First-principles data

r2SCAN+rVV10 run on Si-doped tetragonal HfO2 (P42/nmc) with 6.25% of the cation sites substituted, epitaxially strained to the (001) plane of the polar phase at +1% biaxial strain, in its own lowest-energy orientation, single Hf30Si2O64 SQS (remark: the tetragonal cell is distorted, and is tetragonal only on average) finished: mass density ρ = 9.974 g/cm³, effective polar-mode frequency = 276 cm⁻¹
a collision-limit estimate on ωB97M(2)//PBE0-D3(BJ) run on the gas-phase reaction BBr3(SMe2) → BBr3 + Me2S (remark: not checked against measurements) finished: log10 k∞ (s⁻¹), upper bound, 200 °C = 9.4, log10 k∞ (s⁻¹), upper bound, 300 °C = 10.9, log10 k∞ (s⁻¹), upper bound, 400 °C = 12.0
rev-vdW-DF2 run on PhSH adsorbed on Mo(110), with half a layer of O in threefold hollows (2×1), intact molecule, surface coverage 0.89 nm^-2 finished: min. d(S–Mo), adsorbate S to surface Mo = 2.63 angstrom
DLPNO-CCSD(T)/CBS//B3LYP-D4 plus ωB97M-V/SMD solvation run on the aqueous cleavage of the Si-O bond of Si(CH3)3-OSiH3 (a cluster model of a low-k organosilicate) by HF with H3O⁺, 3 further explicit waters, etchant at 1 mol/L, its parts already together, direct path with no adduct (remark: this method missed its lab check; the change with temperature is unreliable) finished: log₁₀(k_TST/s⁻¹) per bond (80 °C, [preassociated etchant] = 1 M) = -1.6
ωB97M-V/SMD//B3LYP-D4 with no outer waters run on aqueous [Ta(C4H5NO4)(OH)3], distorted octahedral, singlet, ligand bound by 1 amine N and 2 carboxyl O; ligand, in any protonation state: iminodiacetate finished: HOMO energy level (E_HOMO) = -10.513 eV, LUMO energy (may be a diffuse state) = 0.636 eV, continuum-model energy of solvation = -161.2 kJ/mol, dipole moment = 11.28 D
PBEsol ΔSCF on HSE06 geometries run on SiO2/Si(110) interface, O atom (bonded to 2 Si at 1.59 to 1.72 Å with an angle of 130°; 2.3 Å from the defect's centre; 1.2 Å into the amorphous SiO2 from the interface) at interstitial H (charge -1; 0.1 Å into the Si from the interface) in a stack (remark: atoms' shifts narrowly missed their lab check; one small model of the interface) finished: O 1s BE shift (reference: mean peak position inside the amorphous SiO2, defect absent) = -2.15 eV, O 1s initial-state shift with respect to the average binding energy in the interior of the amorphous SiO2 without the defect = -1.04 eV, O 1s final-state shift, referenced to the mean peak position in the interior of the pristine amorphous SiO2 = -1.11 eV
DD-r2SCAN run on zinc blende gallium arsenide in No. 216, V_As defect, μ_tot(q = +1) = 0 μB, μ_tot(q = 0) = 1 μB (remark: one charge is never the lowest (negative U)) finished: mass-weighted displacement ΔQ between charge states +1 and 0 = 5.35 amu^½ Å, max. atomic displacement, +1/0 = 0.58 angstrom
HSE06 on r2SCAN geometries run on amorphous In-Ga oxide (In:Ga = 1:2), Ga atom (neighbours O at 1.86, 1.87, 1.88 and 1.89 Å; nearest metal Ga at 2.91 Å; 2.47 Å from the defect) at interstitial H (charge +1; as a hydroxyl; nearest metals Ga at 2.5 Å, In at 2.6 Å, In at 2.6 Å, In at 2.9 Å and In at 2.9 Å) (remark: such values missed their lab check; a learned potential made the glass; includes a lasting rearrangement of the glass) finished: ⁷¹Ga C_Q = -7.1 MHz, electric-field-gradient (EFG) asymmetry η = 0.56
PBEsol on r2SCAN geometries run on ZrC in Fm-3m, Ru migration by the vacancy mechanism, on Zr's site, paired with a vacancy of Zr (remark: the same calculation in r2SCAN missed its lab check; a lower resting form isn't counted; a lower path may be missing) finished: activation energy of diffusion at a fixed vacancy concentration = 2.68 eV
RPBE//rev-vdW-DF2 run on CHNH2_ads → CNH2_ads + H_ads on silicon-terminated NbSi2(10-12) (remark: not checked against measurements; the surface itself rearranges) finished: reaction energy with each species adsorbed separately = 0.01 eV
r²SCAN run on zinc-blende ZnSe in F-43m, Cl on Se's site finished: Bader charge of the Cl atom in charge state +1 = -0.67 e
rev-vdW-DF2//r2SCAN+rVV10 run on Ru (0001), bare, methoxo(methyl)bis(methylcyclopentadienyl)hafnium adsorbed on a full inhibitor layer of butanal (bound by butanal → C4H7O* + ½ H2; 3.8 per nm²), 1.57 nm² surface unit cell (remark: not checked against measurements) finished: adsorption energy of the intact molecule, negative when bound = -0.71 eV